DFT results

amorphous Ga-Zn oxide (Ga:Zn = 2:1), Ga atom (with a share of the trapped electrons; neighbours O at 1.89, 1.90 and 1.97 Å; nearest metal Ga at 2.43 Å; 1.75 Å from the defect) at an O vacancy holding one H (charge -1; as H on metal; the missing O was bonded to 3 Ga; nearest metals Ga at 1.2 Å, Ga at 1.8 Å, Ga at 2.8 Å, Ga at 2.9 Å and Zn at 3.5 Å) | r²SCAN ΔSCF (remark: not checked against measurements; a learned potential made the glass; metals trap two of the electrons; without the cell's charged background, about 0.2 eV higher per unit of positive charge) | Ga 2p chemical shift in binding energy, referenced to the average of all Ga sites in the defect-free film -0.46 eV
amorphous InGaO_x (In/Ga = 2/1), Ga atom (with a share of the trapped electrons; neighbours O at 1.84, 1.86 and 1.94 Å; nearest metal In at 2.58 Å; 1.94 Å from the defect) at an O vacancy holding one H (charge -1; as H on metal; the missing O was bonded to 2 In and 2 Ga; nearest metals In at 1.9 Å, Ga at 1.9 Å, Ga at 2.1 Å, In at 2.6 Å and Ga at 3.5 Å) | LAK ΔSCF on r²SCAN geometries (remark: not checked against measurements; a learned potential made the glass; metals trap two of the electrons, and in HSE06 such forms are almost never as stable as charge +1; without the cell's charged background, about 0.2 eV higher per unit of positive charge) | Ga 2p chemical shift in binding energy, referenced to the average of all Ga sites in the defect-free film -0.39 eV
non-crystalline HfO2 layer over a non-crystalline InGaZn4O7 underlayer, Ga atom (bonded to 3 O at 1.92 to 1.99 Å and 1 Hf at 3.13 Å; 1.5 Å from the defect's centre; 0.5 Å into the amorphous InGaZn4O7 from the interface) at an O vacancy (charge 0; 0.6 Å into the amorphous InGaZn4O7 from the interface) in a stack | PBEsol ΔSCF on HSE06 geometries (remark: atoms' shifts narrowly missed their lab check; one small model of the interface) | Ga 2p XPS peak shift toward higher binding energy from the average position inside the amorphous InGaZn4O7 before the defect is introduced -0.83 eV | Ga 2p initial-state shift with respect to the average binding energy in the interior of the amorphous InGaZn4O7 without the defect -0.14 eV | ΔBE(Ga 2p), final-state component, w.r.t. avg. BE inside defect-free a-InGaZn4O7 -0.69 eV
HfO2 on (0001) GaN, Ga atom (bonded to 4 N at 1.93 to 2.01 Å; 2.0 Å from the defect's centre; 1.5 Å into the GaN from the interface at the N face (000-1) of GaN) at an N dangling bond (backed by three Ga) (charge +1; 0.9 Å into the GaN from the interface at the N face (000-1) of GaN) in a stack | HSE06 ΔSCF (remark: atoms' shifts narrowly missed their lab check; one small model of the interface; the defect has rebonded away from its first site) | Ga 2p core-level shift relative to the same atom in the defect-free structure 0.20 eV
amorphous In-Ga oxide (In:Ga = 1:2), Ga atom (neighbours O at 1.79, 1.87, 1.99 and 2.24 Å; H at 1.63 Å; nearest metal Ga at 2.80 Å; 1.63 Å from the defect) at an O vacancy holding one H (charge +1; as H on metal; the missing O was bonded to 3 Ga; nearest metals Ga at 1.7 Å, Ga at 1.9 Å, Ga at 2.2 Å, In at 3.2 Å and Ga at 3.7 Å) | HSE06 ΔSCF on r²SCAN geometries (remark: not checked against measurements; a learned potential made the glass; includes a lasting rearrangement of the glass; without the cell's charged background, about 0.2 eV higher per unit of positive charge) | Ga 2p chemical shift in binding energy, referenced to the average of all Ga sites in the defect-free film 0.13 eV
amorphous InGaZnO4, Ga atom (with a share of the trapped electrons; neighbours O at 1.85, 1.87 and 1.91 Å; nearest metal In at 2.68 Å; 3.06 Å from the defect) at an O vacancy holding one H (charge -1; as H on metal; the missing O was bonded to 1 In, 2 Ga and 1 Zn; nearest metals Zn at 1.9 Å, Ga at 1.9 Å, In at 2.5 Å, Ga at 2.9 Å and Ga at 3.1 Å) | r²SCAN ΔSCF (remark: not checked against measurements; a learned potential made the glass; it may ionize in a larger cell; metals trap two of the electrons, and in HSE06 such forms are almost never as stable as charge +1; includes a lasting rearrangement of the glass; without the cell's charged background, about 0.2 eV higher per unit of positive charge) | Ga 2p chemical shift in binding energy, referenced to the average of all Ga sites in the defect-free film -0.79 eV
non-crystalline SiO2 layer over a non-crystalline InGaZnO4 underlayer, Ga atom (bonded to 4 O at 1.82 to 1.95 Å; 3.2 Å from the defect's centre; 3.3 Å into the amorphous InGaZnO4 from the interface) at an O vacancy with 2 N in place of 2 O beside it (charge +2; 1.1 Å into the amorphous InGaZnO4 from the interface) in a stack | r²SCAN ΔSCF on HSE06 geometries (remark: atoms' shifts narrowly missed their lab check; one small model of the interface; includes a wider rearrangement of the stack; an unsure alignment) | Ga 2p core-level shift relative to the same atom in the defect-free structure 0.80 eV
amorphous GaZnO_x (Ga/Zn = 1/5), Ga atom (neighbours O at 1.81, 1.83 and 1.86 Å; H at 1.64 Å; nearest metal Zn at 2.88 Å; 1.64 Å from the defect) at an O vacancy holding two H (charge +2; as one H on metal and a hydroxyl; the missing O was bonded to 1 Ga and 3 Zn; nearest metals Ga at 1.7 Å, Zn at 2.1 Å, Zn at 2.1 Å, Zn at 2.3 Å and Zn at 3.4 Å) | HSE06 ΔSCF on r²SCAN geometries (remark: not checked against measurements; a learned potential made the glass; without the cell's charged background, about 0.2 eV higher per unit of positive charge) | Ga 2p chemical shift in binding energy, referenced to the average of all Ga sites in the defect-free film 0.14 eV